Formula & Space group & Case & Theory & Result & experimental value \\
\hline
GaInP$_2$ & Cmmm, #65 & - & r2SCAN meta-GGA & calculated band gap 1.38 eV & Ga0.5In0.5P (alloy, F-43m): band gap = 1.98 eV \\
AuHfSc$_2$ & P4/mmm, #123 & on the lattice of Sc2HfCu & DFT (PBEsol) & density of states within about 0.2 eV of the Fermi level 0.974 states/eV per atom; mean Fermi velocity 3.094 10⁵ m/s & - \\
RuSrSi$_3$ & I4mm, #107 & - & HSE06 hybrid DFT & calculated band gap 0.00 eV & - \\
Rb2NaGaI4 & P2/m & at 1 GPa & r2SCAN meta-GGA & lowest optical phonon at the zone centre (negative if imaginary) 26.40 cm⁻¹; mean electronic relative permittivity 3.605; long-wavelength refractive index (mean over directions) 1.899 & - \\
GaSbSeTe2 & C2/m & - & HSE12s & calculated smallest direct gap 0.786 eV & - \\
Ti6PdCu & Pm-3 & - & r2SCAN meta-GGA & Poisson's ratio (Hill average) 0.360; longitudinal speed of sound in a polycrystal 5.676 km/s; transverse speed of sound in a polycrystal 2.656 km/s; elastic Debye temperature 355.0 K & - \\
Al$_5$InSb$_6$ & P3m1, #156 & - & HSE06 hybrid DFT & formation energy -0.26 eV/atom & - \\
Ga$_2$Mo$_3$TiC$_2$ & P3m1, #156 & - & SevenNet-l3i5 (machine-learned potential) & elastic constant C44 69.96 GPa; Poisson's ratio (Hill average) 0.340; longitudinal speed of sound in a polycrystal 5.944 km/s; transverse speed of sound in a polycrystal 2.926 km/s; elastic Debye temperature 410.6 K & - \\